DFT results

tetragonal InAlSb2 [P-4m2, no. 115]; HSE06; theoretical min. direct gap 1.26 eV
rhombohedral La4Th [R-3m, no. 166]; PBEsol with the coupling to phonons; Sommerfeld coefficient 35.16 mJ/(mol K²)